Computed values

r2SCAN+rVV10 gives ordered Ba0.75Sr0.25GaSi (No. 187) (remark: doubtful: it includes the strain energy of another functional's geometry) a formation energy from the elements of -0.56 eV/atom.
PET-OMat-S (machine-learned potential) gives the niobium molybdenum silicide NbMoSi2 (No. 44) a formation energy from the elements of -0.25 eV/atom.
r2SCAN predicts that Ag1 O6 P3 (No. 10) has a formation energy from the elements of -1.03 eV/atom.
MS2 predicts that Cu6InSb (P-6m2) (remark: doubtful: it includes the strain energy of another functional's geometry) has a formation energy from the elements of -0.01 eV/atom.
PET-OMAD-S (machine-learned potential) gives BAl6P6As (R3m) a formation energy from the elements of -0.40 eV/atom.
r2SCAN predicts that the lithium sodium zinc fluoride Li2NaZnF6 (No. 225) has a formation energy from the elements of -2.34 eV/atom.
PBEsol predicts that the mercury rhodium fluoride HgRhF6 (No. 148) has a formation energy from the elements of -1.47 eV/atom.
PET-OMat-S (machine-learned potential) predicts that Ca3MgCuAg (I4/mmm) has a formation energy from the elements of -0.13 eV/atom.
HSE06 gives the cesium indium antimonide Cs2InSb (No. 38) a formation energy from the elements of -0.39 eV/atom.
PBEsol predicts that L12-ordered AgCu3 has a formation energy from the elements of 0.08 eV/atom.
HSE06 predicts that the strontium aluminum phosphide SrAl2P2 (No. 166) has a formation energy from the elements of -0.83 eV/atom.
PBEsol predicts that Al4 As3 Bi1 (No. 38) has a formation energy from the elements of -0.25 eV/atom.